Computed values

Calculations on LaLu2NiAl3Ge2 [Amm2] with PET-OMat-S (machine-learned potential) yield a mean atomic volume of 20 Å³/atom.
Calculations on CaMg2Cu4 [I4/mmm] with PET-OMat-S (machine-learned potential) yield a mean atomic volume of 17 Å³/atom.
With DFT-PBEsol, we obtain for MgSc2Au4In [R-3m] a mean atomic volume of 18 Å³/atom.
With DFT-r2SCAN, we obtain for LuScMn4C4 [F222] a mean atomic volume of 11 Å³/atom.